We ran DFT (r2SCAN) on one impact of a neutral 50 eV Ar atom on hydroxylated α-Al2O3(0001), with 15.3 bridging OH per nm² (incident along the normal, on a line that passes 1.44 Å from H 0.8 Å above the top and 0.95 Å from O at the top, slab at 0 K, at the moment of the greatest force on the projectile) (remark: not checked against measurements; one trajectory, not a mean) and found that its relative potential energy (reference: substrate at rest, projectile far from the surface) is 12.49 eV.
We ran PBEsol on r²SCAN geometries on one impact of a neutral 25 eV Ar atom on α-cristobalite SiO2(101) with 4.9 single silanols per nm², after adding 2.5 HF per nm² (incident along the normal, aimed at a point 0.1 Å from the highest Si atom, on a line that passes 0.65 Å from F 0.4 Å above the top and 0.10 Å from Si 1.1 Å below the top, slab at 0 K, at the moment of the greatest force on the projectile) (remark: not checked against measurements; one trajectory, not a mean) and found that its relative potential energy (reference: substrate at rest, projectile far from the surface) is 7.82 eV.